Simulation summary

Hg3SnSe2Te2 [P4mm] by SCAN (remark: doubtful: it includes the strain energy of another functional's geometry) => E_f -0.14 eV per atom
CaAs4 [P21/c] by PET-OMAD-S+D3(BJ) (machine-learned potential) => E_f -0.34 eV per atom
GeSn2Se2Te [Fmm2] by WC (remark: doubtful: it includes the strain energy of another functional's geometry) => E_f -0.32 eV per atom
C12H18Cd2Cl4N6Se2 [P-1] by PET-OMAD-S+D3(BJ) (machine-learned potential) => E_f -0.24 eV per atom